When a film of orthorhombic AlGaN₂(010) on cubic Mo(100) is calculated with r2SCAN+rVV10 (remark: an idealized interface; this method failed its lab check), the reciprocal of the relaxed-ion interface capacitance per unit area is -1.7 m²/F and the extra SiO₂-equivalent thickness with electronic and lattice screening is -0.6 Å.
We ran r2SCAN+rVV10 on a film of cubic BaZrO₃(100) on cubic TiC(100) (remark: it rests on a soft mode; an idealized interface; this method failed its lab check) and found that its reciprocal of the relaxed-ion interface capacitance per unit area is 1.2 m²/F and its extra SiO₂-equivalent thickness with electronic and lattice screening is 0.4 Å.
When a film of tetragonal LaOF(001) on hexagonal MoN(10-10) is calculated with r2SCAN+rVV10 (remark: an idealized interface; this method failed its lab check), the reciprocal of the relaxed-ion interface capacitance per unit area is 1.6 m²/F and the extra SiO₂-equivalent thickness with electronic and lattice screening is 0.6 Å.
When a film of cubic C(100) on cubic Rh(100) is calculated with r2SCAN+rVV10 (remark: an idealized interface; this method failed its lab check), the reciprocal of the relaxed-ion interface capacitance per unit area is -3.2 m²/F and the extra SiO₂-equivalent thickness with electronic and lattice screening is -1.1 Å.
When P42/nmc HfO2(001), distorted by relaxation, on Im-3m Mo(100) is calculated with r2SCAN+rVV10 (remark: an idealized interface; this method failed its lab check), the reciprocal of the relaxed-ion interface capacitance per unit area is 0.2 m²/F and the extra SiO₂-equivalent thickness with electronic and lattice screening is 0.1 Å.
When Pnma YAlO3(001) on Fm-3m NiSi2(110) is calculated with r2SCAN+rVV10 (remark: an idealized interface; this method failed its lab check), the reciprocal of the relaxed-ion interface capacitance per unit area is -0.3 m²/F and the extra SiO₂-equivalent thickness with electronic and lattice screening is -0.1 Å.
When a film of cubic MgO(100) on cubic Au(100) is calculated with r2SCAN+rVV10 (remark: an idealized interface; this method failed its lab check), the reciprocal of the relaxed-ion interface capacitance per unit area is -1.1 m²/F and the extra SiO₂-equivalent thickness with electronic and lattice screening is -0.4 Å.
We ran r2SCAN+rVV10 on a film of cubic MgAl₂O₄(110) on cubic FeCo(110) (remark: an idealized interface; this method failed its lab check) and found that its reciprocal of the relaxed-ion interface capacitance per unit area is -0.2 m²/F and its extra SiO₂-equivalent thickness with electronic and lattice screening is -0.1 Å.
When a film of cubic HfO₂(111) (distorted by relaxation) on hexagonal Co(0001) is calculated with r2SCAN+rVV10 (remark: it rests on a soft mode; an idealized interface; this method failed its lab check), the reciprocal of the relaxed-ion interface capacitance per unit area is 0.4 m²/F and the extra SiO₂-equivalent thickness with electronic and lattice screening is 0.1 Å.
When a film of orthorhombic Si₂N₂O(010) on cubic Ta(100) is calculated with r2SCAN+rVV10 (remark: an idealized interface; this method failed its lab check), the reciprocal of the relaxed-ion interface capacitance per unit area is -1.0 m²/F and the extra SiO₂-equivalent thickness with electronic and lattice screening is -0.4 Å.
When P3221 SiO2(10-10) on P4/mmm TiAl(101) is calculated with r2SCAN+rVV10 (remark: an idealized interface; this method failed its lab check), the reciprocal of the relaxed-ion interface capacitance per unit area is -1.8 m²/F and the extra SiO₂-equivalent thickness with electronic and lattice screening is -0.6 Å.
We ran r2SCAN+rVV10 on P63mc AlN(10-10) on Pm-3m RuAl(100) (remark: an idealized interface; this method failed its lab check) and found that its reciprocal of the relaxed-ion interface capacitance per unit area is -1.5 m²/F and its extra SiO₂-equivalent thickness with electronic and lattice screening is -0.5 Å.
We ran r2SCAN+rVV10 on a film of tetragonal ZrO₂(101) on cubic Pd(111) (remark: it rests on a soft mode; an idealized interface; this method failed its lab check) and found that its reciprocal of the relaxed-ion interface capacitance per unit area is 0.7 m²/F and its extra SiO₂-equivalent thickness with electronic and lattice screening is 0.2 Å.
We ran r2SCAN+rVV10 on C2/m Al2O3(100) on P42/mnm RuO2(101) (remark: an idealized interface; this method failed its lab check) and found that its reciprocal of the relaxed-ion interface capacitance per unit area is 1.1 m²/F and its extra SiO₂-equivalent thickness with electronic and lattice screening is 0.4 Å.
When a film of orthorhombic YScO₃(001) on cubic Ta(110) is calculated with r2SCAN+rVV10 (remark: an idealized interface; this method failed its lab check), the reciprocal of the relaxed-ion interface capacitance per unit area is -0.6 m²/F and the extra SiO₂-equivalent thickness with electronic and lattice screening is -0.2 Å.
We ran r2SCAN+rVV10 on a film of orthorhombic SrZrO₃(101) on hexagonal Ru(10-10) (remark: it rests on a soft mode; an idealized interface; this method failed its lab check) and found that its reciprocal of the relaxed-ion interface capacitance per unit area is 0.0 m²/F and its extra SiO₂-equivalent thickness with electronic and lattice screening is 0.0 Å.